DFT results

Task: estimate the r2SCAN meta-GGA result for SbSc2Se (space group Pmma, orthorhombic).
Answer: shortest Sc–Sb bond length 2.86 Å and shortest Sc–Se bond length 2.86 Å

Q: What does r2SCAN meta-GGA give for GaPSe2Y4 (space group P2/m, monoclinic)?
A: The shortest Y–P bond length is 2.82 Å, the shortest Y–Ga bond length is 2.84 Å and the shortest Y–Se bond length is 2.92 Å.

Q: What does r2SCAN+rVV10 give for C3H4AgN3 (space group Pna21)?
A: The computed bandgap energy is 3.97 eV.

Q: What does r2SCAN meta-GGA give for Ga6Pd7Sc4 (space group Im-3m, cubic)?
A: The mean Bader atomic volume of scandium is 11.1 Å³, the mean Bader atomic volume of palladium is 19.9 Å³ and the mean Bader atomic volume of gallium is 16.1 Å³.

Task: estimate the r2SCAN+rVV10 result for BaSe3Te (space group P21/c, monoclinic).
Answer: Ba 5d partial density of states at the Fermi level per eV per Ba atom 0.035, Te 5s partial density of states at the Fermi level per eV per Te atom 0.011, Te 5p partial density of states at the Fermi level per eV per Te atom 0.33 and Se 4p partial density of states at the Fermi level per eV per Se atom 0.14

Task: estimate the r2SCAN meta-GGA result for GaScTi (space group P4/nmm, tetragonal).
Answer: zz component of the Sc electric-field-gradient tensor in its principal axis system -1.68 ×10²¹ V/m², Sc-site field-gradient asymmetry parameter 0.00, unsigned quadrupole coupling constant (QCC) of Sc 8.95 MHz, highest-frequency Sc NQR line 1.92 MHz, zz component of the Ti electric-field-gradient tensor in its principal axis system -2.00 ×10²¹ V/m² and Ti-site field-gradient asymmetry parameter 0.00

Task: estimate the r2SCAN meta-GGA result for Ni4Pd2Pt (space group Cmmm, orthorhombic).
Answer: reflectance at 450 nm 62 %, reflectance at 550 nm 68 %, reflectance at 633 nm 72 % and reflectance at 650 nm 73 %

Task: estimate the r2SCAN meta-GGA result for MgPaSbO6 (space group P-31c).
Answer: mean Bader atomic volume of magnesium 4.5 Å³, mean Bader atomic volume of protactinium 15.8 Å³, mean Bader atomic volume of antimony 8.8 Å³ and mean Bader atomic volume of oxygen 13.8 Å³

Q: What does r2SCAN meta-GGA give for Na3NdS6Sm2 (space group C2/m, monoclinic)?
A: The average Na Bader charge is 0.87 e, the average Nd Bader charge is 1.96 e, the average Sm Bader charge is 1.95 e and the average S Bader charge is -1.41 e.

Task: estimate the r2SCAN meta-GGA result for Rb4NpPu3O12 (space group Immm).
Answer: average electron effective mass 6.00 m_0

Task: estimate the r2SCAN+rVV10 result for Cl4FPa (space group I4/m, tetragonal).
Answer: hole effective mass mh* in the (001) plane 4.6 m_0 and hole eff. mass (c direction) 5.7 m_0

Q: What does r2SCAN meta-GGA give for ZrPdAl2 (space group P4/mmm)?
A: The volume-normalized absorption cross section of a small nanosphere in water (400–700 nm) is 17 μm²/μm³ and the volume-normalized absorption cross section of a small nanosphere in water (700–1350 nm) is 5.5 μm²/μm³.